First-principles data

According to WC, a (100) surface slab of InBi (roughly 12 Å in thickness, outermost Bi sites occupied by As) (remark: doubtful) has an electronic DOS in a window of about ±0.2 eV centered on the Fermi energy of 0.282 states/eV per atom.

According to EAM (force field), a Cu2Al3(0001) slab [P-3m1, No. 164] (10.0 Å thick film) has a surface energy σ of 0.99 J m⁻².